When the reaction Ru(tmm)(CO)3 → Ru(tmm)(CO)2* + CO (Ru(tmm)(CO)3 = tricarbonyl(trimethylenemethane)ruthenium) at a full inhibitor layer of acetic acid (bound by AcOH + OH* → C2H3O2* + H2O; 0.7 per nm²) on methylated a-SiO<sub>2</sub> slab modeling SiOCH, bearing 2.8 Si-CH<sub>3</sub> groups and 1.4 OH groups per nm² (1.45 nm² cell, gas at 10 Pa) is calculated with transition-state theory on HSE06-D3(BJ)//r2SCAN+rVV10 (remark: not checked against measurements; an unconfirmed saddle; one patch of a glass that a learned potential made; the slab may have a lower form; with estimated vibrations), the Arrhenius activation energy of the surface reaction starting from the adsorbed state at 250 °C is 1.76 eV, the log10 of the first-order rate constant for reaction of the adsorbed species, in s⁻¹, at 250 °C is -3.8, the common logarithm of the rate coefficient for the reverse process (per second) at 250 °C is 9.4 and the log10 γ (γ = reaction probability per collision) at 250 °C is -16.8.
We ran transition-state theory on r2SCAN+rVV10 on the reaction [C4H9O3P]H* + Mo(NtBu)2(NMe2)2 → [C4H9O3P]Mo(NtBu)2(NMe2)* + HNMe2 (Mo(NtBu)2(NMe2)2 = bis(tert-butylimido)bis(dimethylamido)molybdenum) at a full inhibitor layer of butylphosphonic acid (bound by BuPO3H2 + OH* → PC4H10O3* + H2O; 5.4 per nm²) on a-Al<sub>2</sub>O<sub>3</sub> with an OH site density of 7.2 sites/nm² (1.11 nm² cell, gas at 10 Pa) (remark: not checked against measurements; crowded by its periodic images; one patch of a glass that a learned potential made; the reference layer relaxed to a lower form; the slab has a lower form; with estimated vibrations) and found that its Arrhenius activation energy of the surface reaction starting from the adsorbed state at 250 °C is 1.11 eV, its log10(A / s⁻¹) for the reaction from the adsorbed state at 250 °C is 12.5 and its log10 of the first-order rate constant for reaction of the adsorbed species, in s⁻¹, at 250 °C is 1.8.
When the reaction HfCp(OMe)3 → C8H13HfO3* + H* (by C-H scission; HfCp(OMe)3 = (cyclopentadienyl)trimethoxohafnium) at a full inhibitor layer of (dimethylamino)trimethylsilane (bound by SiMe3(NMe2) → SiC5H14N* + ½ H2; 1.9 per nm²) on bare (0001) face of ruthenium (1.57 nm² cell, gas at 10 Pa) is calculated with transition-state theory on r2SCAN+rVV10 (remark: not checked against measurements; the inhibitors move aside, over an unknown barrier; with estimated vibrations), the Arrhenius activation energy of the surface reaction starting from the adsorbed state at 250 °C is 0.66 eV, the log10(A / s⁻¹) for the reaction from the adsorbed state at 250 °C is 8.4, the log10 of the first-order rate constant for reaction of the adsorbed species, in s⁻¹, at 250 °C is 2.1, the common logarithm of the rate coefficient for the reverse process (per second) at 250 °C is 4.4 and the log10 γ (γ = reaction probability per collision) at 250 °C is -13.6.
We ran transition-state theory on HSE06-D3(BJ)//r2SCAN+rVV10 on the reaction [C5H7O2]* + RuO4 → [C5H7O2]O2RuO2* at a full inhibitor layer of acetylacetone (enol) (bound by Hacac + NH2* → C5H7O2* + NH3; 3.4 per nm²), less one molecule per cell, on a-Si<sub>3</sub>N<sub>4</sub> surface bearing 4.3 NH<sub>2</sub> groups and 4.3 NH groups per nm² (1.16 nm² cell, gas at 10 Pa) (remark: not checked against measurements; an unconfirmed saddle; its edge-sharing tetrahedra may be unusually reactive; one patch of a glass that a learned potential made; the slab has a lower form; with estimated vibrations) and found that its Arrhenius activation energy of the surface reaction starting from the adsorbed state at 250 °C is 0.22 eV, its log10 of the first-order rate constant for reaction of the adsorbed species, in s⁻¹, at 250 °C is 9.5, its common logarithm of the rate coefficient for the reverse process (per second) at 250 °C is -8.7 and its log10 of the forward turnover frequency in s⁻¹ at 250 °C, neglecting the reverse reaction is 2.0.
We ran transition-state theory on rev-vdW-DF2//r2SCAN+rVV10 on the reaction C3H9Si* + H2O → C3H10Si + OH* at a full inhibitor layer of chlorotrimethylsilane (bound by SiMe3Cl → SiC3H9* + Cl*; 2.0 per nm²) on bare (110) face of tungsten (1.48 nm² cell, gas at 10 Pa) (remark: r2SCAN+rVV10 missed its lab check on layers' densities and losses; includes a rearrangement of the surface; the products lie above the transition state) and found that its Arrhenius activation energy of the surface reaction starting from the adsorbed state at 250 °C is 0.22 eV and its log10 of the first-order rate constant for reaction of the adsorbed species, in s⁻¹, at 250 °C is 10.5.
We ran transition-state theory on rev-vdW-DF2//r2SCAN+rVV10 on the reaction O-H* + SiPh(OMe)3 → O-SiPh(OMe)2* + MeOH (SiPh(OMe)3 = trimethoxy(phenyl)silane) on a-HfO<sub>2</sub> with an OH site density of 6.7 sites/nm² (1.19 nm² cell, gas at 10 Pa) (remark: this method missed its lab check on sticking probabilities; includes a surface proton's move; one patch of a glass that a learned potential made; the saddle covers only part of the step) and found that its Arrhenius activation energy of the surface reaction starting from the adsorbed state at 250 °C is 0.63 eV and its log10 of the first-order rate constant for reaction of the adsorbed species, in s⁻¹, at 250 °C is 7.0.